Computed values

According to r²SCAN+rVV10, the reaction C4H10O3P* → C4H9* + HO3P* at a full inhibitor layer of butylphosphonic acid (bound by BuPO3H2 → PC4H10O3* + ½ H2; 5.4 per nm²) on Cu (111), bare (A = 1.48 nm² per cell) (remark: a surface atom is also pulled from its site; other bonds change too) has a Bader charge on the reacting Cu atom in the transition state of 0.70 e, a Bader charge on the reacting C atom in the transition state of -0.22 e and a Bader charge on the reacting P atom in the transition state of 3.01 e.